## AlZr₂NbO₈ in I-4, No. 82, ε_[001] = -1%, uniaxial
r2SCAN results
remark: doubtful
mh* (harmonic average over directions): 1.876 m0

## Ti₃AlC₂ in P6₃/mmc, No. 194, -3% (0001) biaxial strain
r2SCAN results
εzz (z normal to the (0001) plane): 1.356 %